First-principles data

TiPt2Al (P4/mmm), on the lattice of TiCu2Al / EAM (force field) (remark: doubtful: it relaxed to a cell whose proportions differ from the given one's by over 8%) / bulk modulus: 229 GPa
Fe3Ir2Ni5 (P3m1) / MACE-MPA-0 (machine-learned potential) / bulk modulus: 200 GPa
Ta6W (R-3) / PET-OMAD-S (machine-learned potential) / bulk modulus: 187 GPa
PbFCl-type ZrOS / r2SCAN meta-GGA / bulk modulus: 180 GPa
Ni10CuPd (P-6m2) / MACE-MPA-0 (machine-learned potential) / bulk modulus: 188 GPa
MgFeRh4Al2 (P4/mmm) / HSE06 hybrid DFT / bulk modulus: 193 GPa
CaCoGe (P4/nmm) / HSE06 hybrid DFT / bulk modulus: 41 GPa
Sr8RuPtO12 (R-3) / MACE-MPA-0 (machine-learned potential) / bulk modulus: 92 GPa
CdZn2Bi2 (P-3m1) / PET-OMAD-S (machine-learned potential) / bulk modulus: 48 GPa
IrNi (Pm-3m) / HSE06 hybrid DFT / bulk modulus: 315 GPa
Au2Sn3Pb (P4_2/mcm) / PET-OMat-S (machine-learned potential) / bulk modulus: 54 GPa
Ir3Ni3Ge2Si2 (Cm) / PET-OMat-S (machine-learned potential) / bulk modulus: 188 GPa